DFT results

formula  symmetry  case  functional  remark  result
Os2Al3  I4/mmm, #139  free-standing 1.18 nm diameter [110] nanowire, 35-atom Al21Os14 repeat unit, axial transport at 300 K  DFT (r2SCAN)  not checked against measurements; partly reconstructed from the ideal cut; magnetic here, unlike the bulk, perhaps spuriously; its moments gain little, and may vanish with more k-points  ballistic conductance Gb with EF shifted by -0.2 eV 5.67 G₀; ballistic conductance Gb with EF shifted by -0.1 eV 4.67 G₀; ballistic conductance Gb with EF shifted by +0.1 eV 4.36 G₀; ballistic conductance Gb with EF shifted by +0.2 eV 5.37 G₀
AuAl2 (purple plague)  Fm-3m, #225  free-standing 1.07 nm diameter [110] nanowire, 21-atom Al14Au7 repeat unit, axial transport at 300 K  PBEsol on rescaled r2SCAN geometries  not checked against measurements; partly reconstructed from the ideal cut  ballistic conductance Gb with EF shifted by -0.2 eV 7.42 G₀; ballistic conductance Gb with EF shifted by -0.1 eV 7.20 G₀; ballistic conductance Gb with EF shifted by +0.1 eV 7.19 G₀; ballistic conductance Gb with EF shifted by +0.2 eV 7.65 G₀
HfN  Fm-3m  free-standing 0.61 nm diameter [111] nanowire, 20 atoms per repeat, as Hf10N10, 300 K, current along the wire  RPBE on rescaled r2SCAN geometries  not checked against measurements; partly reconstructed from the ideal cut; another spin state competes  ballistic conductance Gb with EF shifted by -0.2 eV 0.318 G₀; ballistic conductance Gb with EF shifted by -0.1 eV 0.255 G₀; ballistic conductance Gb with EF shifted by +0.1 eV 0.407 G₀; ballistic conductance Gb with EF shifted by +0.2 eV 0.689 G₀
OsSi (osmium monosilicide)  Pm-3m, #221  free-standing 0.81 nm diameter [100] nanowire, 12-atom Os6Si6 repeat unit, axial transport at 300 K  PBEsol + non-self-consistent spin-orbit coupling on rescaled r2SCAN geometries  not checked against measurements; functionals differ widely on its moments; its moments gain little, and may vanish with more k-points  ballistic conductance Gb with EF shifted by -0.2 eV 6.31 G₀; ballistic conductance Gb with EF shifted by -0.1 eV 5.84 G₀; ballistic conductance Gb with EF shifted by +0.1 eV 5.14 G₀; ballistic conductance Gb with EF shifted by +0.2 eV 5.15 G₀
Al3Ir  P63/mmc, #194  free-standing 0.98 nm diameter [0001] nanowire, 38-atom Al28Ir10 repeat unit, axial transport at 300 K  PBEsol + non-self-consistent spin-orbit coupling on rescaled r2SCAN geometries  not checked against measurements; partly reconstructed from the ideal cut; run without spin, though it may be magnetic  ballistic conductance Gb with EF shifted by -0.2 eV 3.37 G₀; ballistic conductance Gb with EF shifted by -0.1 eV 4.38 G₀; ballistic conductance Gb with EF shifted by +0.1 eV 3.80 G₀; ballistic conductance Gb with EF shifted by +0.2 eV 4.26 G₀
ZrSi2 (zirconium disilicide)  Cmcm, #63  free-standing 1.32 nm diameter [100] nanowire, 30-atom Zr10Si20 repeat unit, axial transport at 300 K  PBEsol + non-self-consistent spin-orbit coupling on rescaled r2SCAN geometries  not checked against measurements; partly reconstructed from the ideal cut  ballistic conductance Gb with EF shifted by -0.2 eV 4.85 G₀; ballistic conductance Gb with EF shifted by -0.1 eV 3.36 G₀; ballistic conductance Gb with EF shifted by +0.1 eV 4.91 G₀; ballistic conductance Gb with EF shifted by +0.2 eV 5.74 G₀
ZrN (zirconium nitride)  Fm-3m, #225  free-standing 1.07 nm diameter [110] nanowire, 24-atom Zr12N12 repeat unit, axial transport at 300 K  DFT (r2SCAN)  not checked against measurements; magnetic here, unlike the bulk, perhaps spuriously  Sharvin conductance 4.97 G₀; Sharvin conductance per unit area 0.432 ×10¹⁵ S/m²; area-normalized ballistic conductance relative to bulk 0.383; relative conductivity σ/σ_bulk (constant-τ approximation, same τ for both) 0.195; G↑/(G↑ + G↓) in the ballistic limit (↑ = majority spin) 47 %
Re (rhenium)  P63/mmc, #194  free-standing 0.46 nm diameter [0001] nanowire, longitudinal transport at 300 K, 5 atoms per period  DFT (r2SCAN)  not checked against measurements; the relaxation wasn't fully converged; magnetic here, unlike the bulk, perhaps spuriously; a lower magnetic state may have been missed  ballistic conductance Gb with EF shifted by -0.2 eV 0.709 G₀; ballistic conductance Gb with EF shifted by -0.1 eV 0.360 G₀; ballistic conductance Gb with EF shifted by +0.1 eV 0.669 G₀; ballistic conductance Gb with EF shifted by +0.2 eV 2.72 G₀
Al3Ti  I4/mmm  free-standing 0.43 nm diameter [001] nanowire, D022 structure, 8 atoms per repeat, as Al6Ti2, 300 K, current along the wire  PBEsol on rescaled r2SCAN geometries  not checked against measurements; partly reconstructed from the ideal cut  Sharvin conductance 2.03 G₀; Sharvin conductance per unit area 1.08 ×10¹⁵ S/m²; area-normalized ballistic conductance relative to bulk 2.15; relative conductivity σ/σ_bulk (constant-τ approximation, same τ for both) 3.43; G↑/(G↑ + G↓) in the ballistic limit (↑ = majority spin) 26 %